Simulation summary

Li4GeS4 (space group Pnma) by r2SCAN meta-GGA => average longitudinal optical (LO) phonon energy 33 meV
Hf2ON2 (space group P1) by r2SCAN meta-GGA => average longitudinal optical (LO) phonon energy 77 meV